Simulation summary

formula  symmetry  system  theory  bulk modulus K [GPa]
C4H20B4Br2N2O6  P-1  at 3 GPa  rVV10  33